Computed values

Q: What does r²SCAN+rVV10 give for Ge2SSe (I-42d)?
A: The volume is 24.7 Å³ per atom.

Task: estimate the PBEsol result for tetragonal rubidium sodium lithium selenide Rb2NaLiSe2 (P-4m2).
Answer: energy of formation -1.12 eV per atom

Task: estimate the rVV10 result for triclinic platinum tin palladium selenide Pt2SnPdSe8 (P-1).
Answer: bulk modulus 50 GPa

Q: What does AM05+SOC give for cubic NiCu intermetallic (Pm-3m)?
A: The net moment is 0.01 μB per atom.

Q: What does SCAN+rVV10 give for ScAl4AgSe8 (R3m)?
A: The mean electron mass is 0.15 electron masses.

Q: What does SG4 give for hexagonal CaZnGa intermetallic (P63/mmc) (under 0.5 GPa pressure)?
A: The volume is 20.3 Å³ per atom.

Task: estimate the PBEsol+SOC result for WRuCoPt (Pmmm).
Answer: net moment 0.12 μB per atom

Q: What does r2SCAN give for trigonal cobalt zinc germanide Co2Zn2Ge (P-3m1)?
A: The volume is 13.3 Å³ per atom.

Q: What does r2SCAN give for tetragonal TaCuAl4 intermetallic (P4/mmm)?
A: The resistivity from phonons at 300 K (in the basal plane) is 23.01 μΩ cm, the resistivity from phonons at 300 K (along c) is 21.40 μΩ cm, the electron-phonon coupling constant λ is 0.477 and the electrons' mean free path at 300 K is 5.992 nm.

Task: estimate the PET-OMat-S (machine-learned potential) result for tetragonal CaYNi2 intermetallic (P4/mmm) (remark: without LO-TO splitting).
Answer: top optical phonon 212 cm⁻¹

Q: What does LDA+U give for SrAg2GaGe (I4mm)?
A: The volume is 20.2 Å³ per atom.

Q: What does WC give for LiSrZnF6 (P312) (+1.5% biaxial strain in the (0001) plane)?
A: The lowest optical phonon at the zone centre (negative if imaginary) is 67.96 cm⁻¹.

Q: What does r²SCAN+SOC give for hexagonal Zr2Sn intermetallic (P63/mmc)?
A: The volume is 22.1 Å³ per atom.

Task: estimate the PBEsol result for trigonal Al4P2AsSb (P3m1).
Answer: computed band gap 0.36 eV

Task: estimate the SOGGA result for tetragonal FePt2Cu intermetallic (P4/mmm).
Answer: computed band gap 0.00 eV

Q: What does PBEsol give for tetragonal BaMgInSn2 intermetallic (I-4m2) (remark: without LO-TO splitting)?
A: The top optical phonon is 199 cm⁻¹.